Computed values

formula & case & method & remark & result \\
\hline
gas-phase reaction Al(Me-amd)(CH3)2 → Al(CH3NC(CH3)NCH2)(CH3)2 + H & Me-amd: N,N'-dimethylacetamidinate & ωB97M-V//PBE0-D3(BJ) & not checked against measurements & Δ$_r$H(298 K) 364.6 kJ/mol \\
gas-phase reaction MoO2(acac)2 → MoO2(acac) + acac & acac: acetylacetonate & CCSD(T)//PBE0-D3(BJ) & not checked against measurements & Δ$_r$H(298 K) 319.5 kJ/mol \\
the gas-phase reaction ZrEt4 + HF → ZrEt3F + C2H6 & - & ωB97M-V//PBE0-D3(BJ) & not checked against measurements & ΔH$_{rxn}$ at 298 K -250.5 kJ/mol; Gibbs free energy of reaction at 298 K and 1 bar -248 kJ/mol; Gibbs free energy of reaction at 500 K and 1 bar -249 kJ/mol; Gibbs free energy of reaction at 700 K and 1 bar -249 kJ/mol \\
gas-phase reaction Cu(P(CH3)3)(acac) → Cu(P(CH3)3) + acac & acac: acetylacetonate & CCSD(T)//PBE0-D3(BJ) & not checked against measurements & Δ$_r$H(298 K) 440.8 kJ/mol \\
gas-phase reaction Al(C2H5)2I → AlH(C2H5)I + C2H4 & - & RPBE//PBE0-D3(BJ) & the same calculation in ωB97M-V missed its lab check & Δ$_r$H(298 K) 101.8 kJ/mol \\
the gas-phase reaction GeCl3(NMe2) → GeHCl3 + MeN=CH2 & - & CCSD(T)//PBE0-D3(BJ) & not checked against measurements & ΔH$_{rxn}$ at 298 K 118.1 kJ/mol \\
gas-phase reaction MgI2 + H2O → MgI(OH) + HI & - & CCSD(T)//PBE0-D3(BJ) & not checked against measurements & ΔH$_{rxn}$ at 298 K 73.4 kJ/mol \\
gas-phase reaction Al(CH$_3$)$_3$ + HCl → Al(CH$_3$)$_2$Cl + CH$_4$ & - & PBE0-D3(BJ)//ωB97X-D3(BJ) & - & Δ$_r$H(298 K) -173.3 kJ/mol \\
the gas-phase reaction Ni(acac)2 → Ni(CH3C(O)CHCO)(acac) + CH3 & acac: acetylacetonate & PBE0-D3(BJ) & not checked against measurements; a ground state's spin is unsure & Δ$_r$H(298 K) 310.1 kJ/mol; ΔS$_{reaction}$ (T = 298 K, P = 1 bar) 192 J/(mol K) \\
the gas-phase reaction HfCl3(NHEt) → HfCl3(NH2) + C2H4 & - & ωB97M(2)//PBE0-D3(BJ) & not checked against measurements & ΔH$_{rxn}$ at 298 K 76.9 kJ/mol \\
the gas-phase reaction Ba(NMe2)2 → BaH(NMe2) + MeN=CH2 & - & r²SCAN-D4//PBE0-D3(BJ) & not checked against measurements & ΔH$_{rxn}$ at 298 K 176.7 kJ/mol \\
gas-phase reaction Al(CH3)BrCl → AlBrCl + CH3 & - & PBE0-D3(BJ) & not checked against measurements & Δ$_r$H(298 K) 332.9 kJ/mol; ΔS$_{reaction}$ (T = 298 K, P = 1 bar) 148 J/(mol K) \\